Computed values

1. [Sn(C₃H₄N₂)₂(H₂O)₃]2+ cation in aqueous media, roughly square pyramidal, singlet, ligand bound by 2 ring N, protonated at ring N ×2; ligand, in any protonation state: pyrazole: ωB97M-V/SMD//B3LYP-D4 with no outer waters Sn charge in Knizia's intrinsic atomic orbital scheme 1.13 e, mean intrinsic atomic orbital charge per pyrazole ligand 0.24 e, average net charge per water ligand from IAO population analysis 0.13 e, most positive H atomic charge (IAO) 0.441 e